crystal, space group, system, functional, result
rhombohedral Pt-Au compound PtAu, R-3m, -, r2SCAN meta-GGA, interband imaginary permittivity ε″ at 0.5 eV 93; interband imaginary permittivity ε″ at 0.75 eV 73; interband imaginary permittivity ε″ at 1 eV 50; interband imaginary permittivity ε″ at 1.25 eV 29; interband imaginary permittivity ε″ at 1.5 eV 25; interband imaginary permittivity ε″ at 2 eV 16
trigonal NaCaGdF6 (sodium calcium gadolinium fluoride), P3, -, r2SCAN meta-GGA, "Gd 5d electron count per atom (filled states) 1.0; gadolinium 5d band centre (filled states only, valence band top at zero) -2.22 eV; Gd 4f electron count per atom (filled states) 7.0; gadolinium 4f band centre (filled states only, valence band top at zero) -0.49 eV; F 2p electron count per atom (filled states) 5.7; fluorine 2p band centre (filled states only, valence band top at zero) -1.30 eV"
orthorhombic V-Mn-Rh compound V2MnRh3, Cmmm, -, r2SCAN meta-GGA, reflectance at 450 nm 64 %; reflectance at 550 nm 64 %; reflectance at 633 nm 64 %; reflectance at 650 nm 63 %
Mg3TiPd12, P4/mmm, -, r2SCAN meta-GGA, reflectance at 450 nm 57 %; reflectance at 550 nm 61 %; reflectance at 633 nm 64 %; reflectance at 650 nm 64 %
cubic TiMnFeSb (titanium manganese iron antimonide), F-43m, 121Sb Mössbauer effect, r2SCAN meta-GGA, Sb isomer shift relative to InSb 3.58 mm/s; Sb quadrupole coupling constant 0.00 mm/s
orthorhombic Mg-Rh-In compound Mg3RhIn, Cmcm, -, r2SCAN meta-GGA, resistivity–mean free path product along the worst axis 25.6 ×10⁻¹⁶ Ω m²
La2S3, P21/m, -, r²SCAN+rVV10, mean La Bader volume 21.3 Å3; mean S Bader volume 30.9 Å3
triclinic Fr3Pu2Cl8 (francium plutonium chloride), P-1, -, r²SCAN+rVV10, electron m* (∥ a) 4.6 mₑ
monoclinic Ca2Cr2O7 (calcium chromium oxide), C2/m, -, r²SCAN+U, largest local spin moment inside an integration sphere 0.80 μB
orthorhombic La2Sc3Si4 (lanthanum scandium silicide), Pnma, -, r2SCAN meta-GGA, mean La Bader volume 23.2 Å3; mean Sc Bader volume 12.4 Å3; mean Si Bader volume 29.0 Å3
triclinic BaPu2F8 (barium plutonium fluoride), P-1, -, r2SCAN meta-GGA, calculated energy band gap 0.8 eV
Ca5Bi2Sb2, Cmce, -, HSE06 hybrid DFT, calculated energy band gap 0.0 eV
monoclinic Pu(HF2)F3, C2/c, -, HSE06 hybrid DFT, calculated energy band gap 3.9 eV
CuAsOSe, P21, -, r2SCAN meta-GGA, band-gap shift per unit pressure -57.5 meV/GPa; calculated derivative of the band gap with respect to ln V 1.27 eV; calculated volume deformation potential of the minimum direct band gap 1.14 eV; K 22.1 GPa
Mg2Sn2As3P, C2, -, r²SCAN+rVV10, "arsenic 4p band centre (filled states only, valence band top at zero) -2.03 eV; P 3p electron count per atom (filled states) 4.2; phosphorus 3p band centre (filled states only, valence band top at zero) -2.26 eV"
cubic Ba2YPtO6 (barium yttrium platinum oxide), Fm-3m, -, r2SCAN meta-GGA, reflectance at 450 nm 12 %; reflectance at 550 nm 11 %; reflectance at 633 nm 9 %; reflectance at 650 nm 10 %
tetragonal Sc-Ni-Rh-In compound Sc5Ni2RhIn2, P4/mbm, -, r2SCAN meta-GGA, mean Sc Bader volume 11.9 Å3; mean Ni Bader volume 21.3 Å3; mean Rh Bader volume 29.3 Å3; mean In Bader volume 29.3 Å3
hexagonal Na3Sb, -, -, r²SCAN + spin-orbit coupling, valence-band spin splitting Δv 0.00 meV; valence-band spin-splitting constant 0.00 eV Å; conduction-band spin splitting Δc 0.00 meV; conduction band spin splitting parameter αc 0.00 eV Å
monoclinic NpBrCl2, Cc, -, r²SCAN+rVV10, electron DOS mass mde 12 mₑ; conduction-band effective DOS at 300 K 1.1e+21 per cm³; gap to the next-higher conduction band in the same spin channel 0.00 eV; ΔE from CBM to opposite-spin CBM 0.79 eV; mh 4.4 mₑ; valence band DOS mass 3.1 mₑ
cubic Cr-Cu compound CrCu7, Fm-3m, -, r2SCAN meta-GGA, unscreened Drude plasma energy 5.55 eV; lowest-energy plasmon 10.69 eV; localised surface plasmon Q factor (−ε1/ε2) for 633 nm light 0.78; absorptance averaged over the solar spectrum in the opaque limit 30 %; luminous transmittance of a 10 nm thick film 27 %; interband ε2 averaged over 800–2500 nm 46
triclinic Ba2Co(AsO4)2, P-1, -, r²SCAN+U, heat of formation -2.2 eV per atom
tetragonal Sc-Pd-Ag compound Sc2PdAg, P4/mmm, -, r2SCAN meta-GGA, reflectance dip wavelength 470 nm; R_min at the reflectivity dip 24 %
SrZnAs2O7, P21/c, -, r2SCAN meta-GGA, Vzz(Sr) 3.10 ×10²¹ V/m²; EFG asymmetry parameter η at the Sr site 0.74; magnitude of the Sr quadrupole coupling constant 22.9 MHz; maximum strontium nuclear quadrupole resonance (NQR) frequency 3.63 MHz; Vzz(Zn) 5.67 ×10²¹ V/m²; EFG asymmetry parameter η at the Zn site 0.74
orthorhombic BaRh5Si3 (barium rhodium silicide), Cmcm, -, r2SCAN meta-GGA, cell volume per atom 17 Å^3/atom
SrPu2S4, Cmcm, -, r²SCAN+rVV10, heat of formation -2.2 eV per atom
Y4Pd2Ag, R-3m, -, r2SCAN meta-GGA, C_abs/V of a small sphere in water (400–700 nm) 34 μm²/μm³; C_abs/V of a small sphere in water (700–1350 nm) 7.0 μm²/μm³
rhombohedral Fe-Co-Pt compound Fe6CoPt, R-3m, -, r2SCAN meta-GGA, Co-projected spin moment magnitude from a calculation with spin-orbit coupling 1.97 μB; Pt-projected spin moment magnitude from a calculation with spin-orbit coupling 0.58 μB; total ms (with SOC) 19.08 μB per formula unit
Ba2Co2F11, P32, -, HSE06 hybrid DFT, largest unsigned sphere-projected magnetic moment among cobalt sites 3.16 μB; largest unsigned sphere-projected magnetic moment among fluorine sites 0.52 μB
monoclinic Fe2NbS3 (iron niobium sulfide), P2_1/m, -, r²SCAN+rVV10, cell volume per atom 18 Å^3/atom
Ag5Au6Ge, Immm, -, r2SCAN meta-GGA, resistivity–mean free path product along the worst axis 14.1 ×10⁻¹⁶ Ω m²
tetragonal Cr-Co compound Cr8Co, I4/mmm, -, r2SCAN meta-GGA, free-carrier plasma frequency 2.78 eV; rms Fermi velocity ⟨v_F²⟩^(1/2) 2.60 ×10⁵ m/s; product of resistivity and mean free path 20.2 ×10⁻¹⁶ Ω m²; smallest intraband plasma frequency 2.74 eV; Drude plasma energy (maximum over directions) 2.87 eV; ρ × λ (best axis) 18.7 ×10⁻¹⁶ Ω m²
tetragonal Ho-Zn-Sn compound HoZnSn2, P4/nmm, -, r2SCAN meta-GGA, C_abs/V of a small sphere in water (400–700 nm) 11 μm²/μm³; C_abs/V of a small sphere in water (700–1350 nm) 6.1 μm²/μm³